DFT-HSE06 predicts that cubic RbMgCl3 ((110) in-plane biaxial strain of +1%, no out-of-plane cell relaxation) has a calculated bandgap of 5.53 eV. HISS gives Ge6SiC in P3m1, #156 a calculated bandgap of 0.00 eV. r²SCAN+rVV10 predicts that TaRu3 in Pm-3m, #221 has a calculated bandgap of 0.00 eV. DFT-HSE06 gives GeSb2Se4 in R-3m a calculated bandgap of 0.42 eV. SCAN gives Ta2V2CN in Pm a calculated bandgap of 0.00 eV. r²SCAN50 predicts that Sn2PtS4Se2 in C2/m, #12 (-1% isotropic strain within the (100) plane) has a calculated bandgap of 3.21 eV. DFT-PBEsol gives CsPb2F5 in I4/mmm, #139 a calculated bandgap of 3.59 eV. HISS+SOC predicts that Au2CuSn in P4/mmm, #123 has a calculated bandgap of 0.00 eV. DFT-HSE06 gives Ag6CuNiIn4 in Cm, #8 a calculated bandgap of 0.00 eV. HSE06@PBE predicts that calcite-type GaBO3 in R-3c, #167 (uniaxial strain ε = +1.6% along [0001]) has a calculated bandgap of 5.91 eV. GW (G0W0@HSE06) predicts that Al4NAs2P in I-4, #82 has a calculated bandgap of 1.97 eV. HSE12 predicts that FeCoAl2 in Fm-3m has a calculated bandgap of 0.00 eV. PBEsol+DMFT predicts that Hf2Nb2C3N in Pmmm, #47 has a calculated bandgap of 0.00 eV. r²SCAN+SOC predicts that γ''-NbNi3 (+1% strain along [110], no Poisson relaxation) has a calculated bandgap of 0.00 eV. DFT-HSE06 predicts that Ba2SrPbTe4 in P2/m, #10 has a calculated bandgap of 2.64 eV. DFT-r2SCAN predicts that VRh3 in Pm-3m, #221 has a calculated bandgap of 0.00 eV. MVS gives SnPtS2Te2 in P3m1, #156 a calculated bandgap of 0.00 eV. DFT-r2SCAN gives Ca2VO4 in I4/mmm (on the lattice of Sr2VO4) a calculated bandgap of 0.00 eV. evGW@r²SCAN gives K2TiCl2I4 in C2/m, #12 (with the lattice vectors of K2HfCl2I4) a calculated bandgap of 3.96 eV. As measured, unstrained LaPt2Ge2 (P21/c) has a band gap of 0 eV (a metal, no gap). DFT (LDA) predicts that LaPt2Ge2 in I4/mmm (on the lattice of LaFe2Ge2) has a calculated bandgap of 0.00 eV. DFT-HSE06 predicts that NbW4Mo in C2/m, #12 (+3% strain along [010], no Poisson relaxation) has a calculated bandgap of 0.00 eV. DFT-HSE06 predicts that KSbO2 in C2/c has a calculated bandgap of 3.01 eV. DFT-r2SCAN gives AlB2N3 in I-4m2, #119 (+0.5% isotropic strain within the (001) plane) a calculated bandgap of 3.81 eV. DFT-PBEsol predicts that GaAlN2 in P-4m2, #115 (-0.8% isotropic strain within the (001) plane) has a calculated bandgap of 2.74 eV.